{"formula": "CH3NC adsorbed on the Mo (321) facet", "xc": "rev-vdW-DF2", "net Bader charge on the adsorbate [e]": -1.24, "work function change on adsorption (one adsorbate per 1.11 nm²) [eV]": -0.27, "highest harmonic wavenumber of the adsorbate [cm-1]": 3009}
{"formula": "Ru(cymene) adsorbed on Ru(0001)", "case": "cymene: p-cymene", "xc": "rev-vdW-DF2", "net Bader charge on the adsorbate [e]": 0.25, "work function change on adsorption (one adsorbate per 1.59 nm²) [eV]": -1.05, "highest harmonic wavenumber of the adsorbate [cm-1]": 3118}